First-principles data

Q: What does rMS-RPBEl give for LiZrRhPb [F-43m] (remark: doubtful)?
A: The orientationally averaged effective hole mass (harmonic average) is 0.886 m_e.

Q: What does PBEsol give for ordered MgMnS1.5Se0.5 [R3m] (remark: not the ground state)?
A: The orientationally averaged effective hole mass (harmonic average) is 0.410 m_e.

Task: estimate the LDA result for Zn2HfO4 [Imma].
Answer: orientationally averaged effective hole mass (harmonic average) 1.436 m_e

Q: What does r2SCAN give for Na2TaBiO6 [R3]?
A: The orientationally averaged effective hole mass (harmonic average) is 3.697 m_e.

Task: estimate the mTASK result for CsLi2Sb [Pmmn] (remark: doubtful).
Answer: orientationally averaged effective hole mass (harmonic average) 0.511 m_e

Q: What does LDA give for YAsV2O8 [I-4m2]?
A: The orientationally averaged effective hole mass (harmonic average) is 1.374 m_e.

Task: estimate the vdW-DF result for ordered Rb0.5Li0.5I [Immm] (remark: doubtful).
Answer: orientationally averaged effective hole mass (harmonic average) 0.962 m_e

Task: estimate the r2SCAN result for ZnAl2SnO6 [R3].
Answer: orientationally averaged effective hole mass (harmonic average) 2.016 m_e

Task: estimate the PBEsol result for ordered Cd0.5Zn0.5Sn0.5Ge0.5S2 [Pm].
Answer: orientationally averaged effective hole mass (harmonic average) 0.718 m_e, isotropic shear modulus μ (Hill approximation) 13.52 GPa, Hill-averaged Young's modulus 35.27 GPa, νH 0.304 and polycrystalline longitudinal elastic wave velocity vl 3.225 km s⁻¹

Q: What does mTASK give for ordered Cs0.5Rb0.5Al0.5In0.5O2 [P2/m] (remark: doubtful)?
A: The orientationally averaged effective hole mass (harmonic average) is 1.122 m_e.

Q: What does HISS give for Ni2VPO7 [Cm]?
A: The orientationally averaged effective hole mass (harmonic average) is 1.423 m_e and the maximum spin magnetic moment on a single atom is 1.785 Bohr magnetons.

Q: What does r2SCAN give for KCaYF6 [P-6]?
A: The orientationally averaged effective hole mass (harmonic average) is 5.871 m_e, the isotropic shear modulus μ (Hill approximation) is 40.57 GPa, the Hill-averaged Young's modulus is 104.5 GPa, the νH is 0.287 and the polycrystalline longitudinal elastic wave velocity vl is 5.862 km s⁻¹.

Q: What does r2SCAN give for ZrSn3S4Se4 [P3m1] (remark: doubtful)?
A: The orientationally averaged effective hole mass (harmonic average) is 0.585 m_e.

Task: estimate the r2SCAN result for Mg2TiGeO6 [C2/m].
Answer: orientationally averaged effective hole mass (harmonic average) 1.013 m_e

Task: estimate the PBEsol result for Mo3WO12 [Pm] (remark: doubtful).
Answer: orientationally averaged effective hole mass (harmonic average) 1.551 m_e

Task: estimate the PBEsol result for Cs6OTe2 [P-3m1] (remark: doubtful).
Answer: orientationally averaged effective hole mass (harmonic average) 1.092 m_e

Task: estimate the PBEsol+D3(BJ) result for ordered Mg0.25Hg0.125Zn0.625Se [P3m1].
Answer: orientationally averaged effective hole mass (harmonic average) 0.327 m_e

Task: estimate the TM result for Al4BP5 [R3m].
Answer: orientationally averaged effective hole mass (harmonic average) 0.360 m_e

Task: estimate the r2SCAN+SOC result for ordered Ga0.8Al0.2Sb0.8As0.2 [I-4m2].
Answer: orientationally averaged effective hole mass (harmonic average) 0.070 m_e

Q: What does MVS give for lanthanum(III) telluride [R-3c]?
A: The orientationally averaged effective hole mass (harmonic average) is 0.730 m_e.

Task: estimate the SCAN result for ordered Ga0.25Al0.75As0.5Sb0.5 [P-4m2].
Answer: orientationally averaged effective hole mass (harmonic average) 0.177 m_e

Q: What does revTPSS give for PbGe2SSeTe [I4mm]?
A: The orientationally averaged effective hole mass (harmonic average) is 0.097 m_e.

Q: What does LDA give for PTeS2 [P1]?
A: The orientationally averaged effective hole mass (harmonic average) is 1.017 m_e.

Q: What does GLLB-SC give for ordered BeZn2STe0.5Se1.5 [C2]?
A: The orientationally averaged effective hole mass (harmonic average) is 0.364 m_e.